Calculated properties

Compound  Symmetry  System  Theory  Theoretical energy band gap [eV]
orthorhombic Ti3ZnAl(110)  Cmcm, #63  7.6 Å thick layer  HSE12  0.00
tetragonal YZr3Cu2  P4mm, #99  -  DFT-r2SCAN  0.00
MAX-phase Ti2GaC(10-10)  -  7.9 Å thick layer  DFT-HSE06  0.00
Hf2Ni2Ga  -  thin (101)-oriented layer, slab thickness of about 12 Å, surface indexed in the ordered cell  DFT-HSE06  0.00
rhombohedral GaAl4P2As3(11-20)  R3m, #160  4.0 Å thick layer  DFT-HSE06  2.70
YbAl2Ge2  -  thin (0001)-oriented layer, ca. 14 Å thick, outermost aluminum exchanged for gallium  DFT-PBEsol  0.00
Ba2ZnCdO2S2  Cm  -  DFT-r2SCAN  2.64
Nb3MoRu2  -  thin (010)-oriented layer, ≈13-Å-thick layer, film plane {110} in the underlying cubic frame, outermost Ru exchanged for Ir  DFT-r2SCAN  0.00
tetragonal YTi2Rh2(100)  I4/mmm, #139  4.2 Å thick layer  DFT-HSE06  0.00
LaCuO3  Ama2  (010) surface, 19.0 Å film  DFT-PBEsol  0.58
orthorhombic Ag3TeSe4(110)  Pmn2_1, #31  11.0 Å thick layer  DFT-r2SCAN  0.32
PdNi2P  Cmcm  (001) surface, 13.0 Å film  DFT-HSE06  0.00
MgF2  -  thin (110)-oriented layer, thickness ≈ 10 Å  DFT-HSE06  8.02
orthorhombic KLiO(110)  Cmce, #64  12.8 Å thick layer  r2SCAN+D4  2.10
monoclinic Y6SiSe3S2  C2/m, #12  -  DFT-r2SCAN  0.00
cubic Rb2KRhF6  Fm-3m, #225  -  HISS  6.07